- Hf3Zr2Se10, sheet: PBEsol ionization potential (IP) 5.48 eV
- Pb3Sn2S4Se(100) (space group I4mm), film 4.2 angstroms in thickness: PBEsol ionization potential (IP) 4.76 eV
- MgScGa (space group F-43m), (110) surface, 9.0 Å film: PBEsol ionization potential (IP) 3.93 eV
- Al5As2Sb3 (space group R3m), (11-20) surface, 8.4 Å film: HSE06 ionization potential (IP) 5.45 eV
- In2SSe2, atomically thin sheet: HISS ionization potential (IP) 7.10 eV
- TlInSe(100) (space group C2/m), film 5.4 angstroms in thickness: LDA ionization potential (IP) 4.27 eV
- ordered In0.6Ga0.4As0.8Sb0.2(010) (space group Cm), film 8.5 angstroms in thickness: r2SCAN ionization potential (IP) 5.11 eV
- YNbAsO(100) (space group P4/nmm), film 7.9 angstroms in thickness: HISS ionization potential (IP) 4.01 eV